Simulation summary

## 3C-SiC in No. 216, Al_i center, charge state +3
HSE06 hybrid DFT results
distance from Al to C (the 4 nearest C): 1.88 Å
stretching force constant between Al and C (the 4 nearest C): 12.6 eV/Å²
distance from Al to Si (the 6 nearest Si): 2.36 Å
stretching force constant between Al and Si (the 6 nearest Si): 9.9 eV/Å²

## bare Si(100) p(2×2) surface with tilted dimers, N atom (in C3H10NSi; bonded to H and Si, and to Si of the surface) of reacted SiMe3(NHSiMe3) (split into C3H9Si (on Si) and C3H10NSi (on Si)), adsorption density 0.85 nm⁻²
PBEsol ΔSCF on r2SCAN+rVV10 geometries results
remark: its lab check passed, but had no case like this; other products may be lower
core-level N 1s binding energy (from the vacuum level of the adsorbate-free surface, calibrated to one measured line): 402.48 eV